Computed values

SrRhGa3 [I4mm], (100) surface, 8.7 Å film by r2SCAN meta-GGA -> surface formation energy 1.0 J/m2
Ni3Sb2As2 [P21/c], (010) surface, 6.4 Å film by BLYP (remark: doubtful: it includes the strain energy of another functional's geometry) -> surface formation energy 0.6 J/m2
Ni2PtZr2(100) surface [P4/mbm], 3.4 Å thick film by r2SCAN meta-GGA (remark: doubtful) -> density of states within about 0.2 eV of the Fermi energy 0.950 states/eV per atom
NaBa2O6I [Fm-3m] by MACE-MPA-0 (machine-learned potential) -> E_form -2.0 eV atom⁻¹
In3La2Zn2 [P21/m], neutral La vacancy (12-fold site), 28-site supercell by HSE06 hybrid DFT -> density of states within about 0.4 eV of the Fermi energy 0.460 states/eV per atom
F4Fr5H(100) surface [I4/m], 9.7 Å thick film by DFT (PBEsol) -> calculated minimum vertical band gap 2.765 eV
lead hexafluorozirconate (PbZrF6) [Cmme], (110) face, 15.6 Å thick film by PET-OMat-S (machine-learned potential) -> surface formation energy 0.3 J/m2
Cd2HgMg2S4Se [Imm2] by DFT (PBEsol) -> density of states within about 0.4 eV of the Fermi energy 0.169 states/eV per atom